formula	space group	system	lab value	functional	remark	result
TiZrBa2O6	Fm-3m, #225	vanadium substituting for Ti, sublattice concentration 1/4	-	WC	-	net spin moment of the cell 1 μB; largest spin moment on one atom 0.826 μB
LiLuTe2	R-3m	-	-	HSE06	-	lattice constant a 4.272 Å; lattice constant c 21.05 Å; density 6.545 g/cm³; mean distance to the nearest neighbour 3.025 Å; shortest distance between two atoms 3.023 Å
PtSn4S10	C2/m, #12	ultrathin sheet, 2 layers thick	-	LDA	-	calculated band gap 1.39 eV
AlNi2Ti2	P4/mbm, #127	(100)-oriented surface, 13.4 Å slab	-	PBEsol	-	surface energy 2.55 J/m2
NiCu11Hf4	Cm, #8	-	-	PET-OMat-S (machine-learned potential)	-	volume 14.0 Å³/atom
chalcopyrite CuGaS2	I-42d	B substituting for Cu, 1 in 8	undoped CuGaS2 (chalcopyrite, I-42d): band gap = 2.38 eV (298 K)	HSE06	doubtful	calculated widest gap near the Fermi level 1.241 eV
BeSe	P4/nmm	neutral Be vacancy, 64-atom cell	undoped BeSe (adamantine, F-43m): band gap = 4.3 eV (300 K)	rVV10	doubtful: the moment doesn't fit the electron count, so bands are partly filled on this k-mesh	calculated widest gap near the Fermi level 2.550 eV; calculated gap between filled and empty levels 0.000 eV
Pt2Si	P31m, #157	Li_Si center (9-fold site), sublattice concentration 1/9	-	PBEsol	-	density of states within about 0.4 eV of the Fermi level 0.334 states/eV per atom
BiIr2Ca5	Fmmm, #69	Ir_Ca^0 center (14-fold site), 32-site supercell, all Δμ = 0 relative to the elemental phases	-	PBEsol	-	defect formation energy 1.40 eV
AgAs2	P21/c	(001) surface, 11.5 Å film	-	PBEsol	-	surface energy 0.85 J/m2
AgZnCsS2	Cmme, #67	-	-	r2SCAN	-	median energy of the optical transitions 6.271 eV
SrAlVO5	C2/c	neutral O vacancy (4-fold site), 32-atom cell	-	r2SCAN	-	net spin moment of the cell 2 μB; largest spin moment on one atom 1.194 μB
SrNbNO2	P4mm	Y substituting for Sr, 1 in 8	undoped SrNbNO2 (perovskite): optical gap = 1.8 eV	HSE06	-	calculated widest gap near the Fermi level 2.873 eV; calculated gap between filled and empty levels 0.000 eV
Al3Fe4Si	P4/mmm, #123	(110)-oriented surface, 4.0 Å slab	-	PET-OMat-S (machine-learned potential)	-	surface energy 1.75 J/m2
GaLa3O6	Cmc21, #36	-	-	DD-r2SCANH	-	calculated widest gap near the Fermi level 6.535 eV; calculated gap between filled and empty levels 6.535 eV
AlCuNi	Cmcm, #63	(001)-oriented surface, 3.8 Å slab	-	HSE12s	-	calculated band gap 0.00 eV
Nb4Ba5LiO15	R-3m, #166	-	-	PBEsol	-	density of states within about 0.4 eV of the Fermi level 0.144 states/eV per atom
InScGe2O7	C2, #5	v_O^0 center (site 1 of 4), 33-site supercell, all Δμ = 0 relative to the elemental phases	-	r2SCAN	-	defect formation energy 3.82 eV
SnAg2SeTe2	Cmc21, #36	-	-	PET-MAD-S 1.6 (machine-learned potential)	-	energy of formation -0.19 eV/atom
W2Nb	P-3m1, #164	(10-10)-oriented surface, 11.7 Å slab	-	rev-vdW-DF2	-	surface energy 3.63 J/m2
InTl4Br5	I4/m, #87	(110)-oriented surface, 7.3 Å slab	-	r2SCAN	-	ionization energy 5.09 eV
PtMo12Ge3	Pmmm, #47	Ga_Ge center (site 2 of 2), sublattice concentration 1/6	-	PBEsol	-	density of states within about 0.4 eV of the Fermi level 0.531 states/eV per atom
CoRu5Ta2	P4/mmm, #123	Nb_Ta center (next to 4 Co and 8 Ru), 25% Nb doping	-	HSE06	-	density of states within about 0.4 eV of the Fermi level 0.838 states/eV per atom
CuPt9Cr2	P4/mmm, #123	-	-	PBEsol	-	lattice constant a 3.855 Å; lattice constant c 11.54 Å